Pentakis(dimethylamido)tantalum adsorbed on a full inhibitor layer of bis(dimethylamino)dimethylsilane (bound by SiMe2(NMe2)2 + H* → SiC4H12N* + C2H7N; 2.1 per nm²), less one molecule per cell, on amorphous SiO2 film surface with an areal OH density of 4.1/nm² (1.45 nm² surface unit cell) was studied in optB88-vdW//r2SCAN+rVV10 (remark: not checked against measurements; one patch of a glass that a learned potential made; the reference layer relaxed to a lower form; the slab has a lower form), where its molecular adsorption energy (negative if bound) equals -1.21 eV.